Calculated properties

With r2SCAN+D3(BJ)-ATM, we obtain for H substituting for O in rhombohedral KNbO3 in R3m (1 in 21) a substitution energy E_sub of 4.2 eV. With rVV10, we obtain for tin-site indium (site 1 of 2) in PtSn2TiSe8 in P3m1, No. 156 (1 in every 6 substituted) a substitution energy E_sub of 0.2 eV. With HSE06+D3(BJ), we obtain for As substituting for Te in SbTeBr in P3m1 (1 in 9) (remark: doubtful: it includes the strain energy of another functional's geometry) a substitution energy E_sub of 1.0 eV. With LDA, we obtain for indium-site zinc in InZr2Mg in P4/mmm, No. 123 (1 in every 8 substituted) (remark: doubtful: it includes the strain energy of another functional's geometry) a substitution energy E_sub of 0.6 eV. Calculations on cobalt-site iridium in ZnCoBa2N in P4/mmm, No. 123 (1 in every 6 substituted) with PET-OMat-S (machine-learned potential) yield a substitution energy E_sub of -0.7 eV. With LAK, we obtain for zirconium-site hafnium in Zr2SbP in P63/mmc, No. 194 (1 in every 16 substituted) (remark: doubtful: it includes the strain energy of another functional's geometry) a substitution energy E_sub of 0.4 eV. Calculations on Ni substituting for Cu (8-fold site) in Ca2MgCu3Sn4 in C222 (1 in 9) with optB88-vdW (remark: doubtful: it includes the strain energy of another functional's geometry) yield a substitution energy E_sub of -0.1 eV. With HSE06, we obtain for copper-site scandium in T′-phase lanthanum cuprate (1 in every 5 substituted) (remark: doubtful: it includes the strain energy of another functional's geometry) a substitution energy E_sub of -6.0 eV. With MACE-MPA-0 (machine-learned potential), we obtain for titanium-site tantalum in Ir7Ti4Si6 in Im-3m, No. 229 (1 in every 8 substituted) a substitution energy E_sub of 1.1 eV. With SCAN+rVV10, we obtain for iridium-site cadmium (site 2 of 2) in IrTa in Pmma, No. 51 (1 in every 12 substituted) (remark: doubtful: it includes the strain energy of another functional's geometry) a substitution energy E_sub of 2.6 eV. Calculations on silicon-site vanadium in CdLi2SiS4 in I-4, No. 82 (1 in every 4 substituted) with HSE06 (remark: doubtful: it includes the strain energy of another functional's geometry) yield a substitution energy E_sub of -0.1 eV. Calculations on Nb substituting for W (6-fold site) in a sheet of WSTe (1 in 12) with HSE06 (remark: doubtful: it includes the strain energy of another functional's geometry) yield a substitution energy E_sub of -1.1 eV. Calculations on cobalt-site rhodium in CoMnGe in P63/mmc, No. 194 (1 in every 12 substituted) with HSE06 (remark: doubtful: it includes the strain energy of another functional's geometry) yield a substitution energy E_sub of -1.4 eV. Calculations on antimony-site lead in SnSb3 in R-3m, No. 166 (1 in every 24 substituted) with GGA-PBEsol yield a substitution energy E_sub of 0.3 eV. Calculations on oxygen-site chlorine (site 4 of 4) in VTi3O8 in P2/m, No. 10 (1 in every 32 substituted) with r²SCAN yield a substitution energy E_sub of 2.5 eV. Calculations on Cr substituting for Ge in Y5Ge3 in P63/mcm (1 in 12) with r2SCAN+rVV10 yield a substitution energy E_sub of 3.7 eV.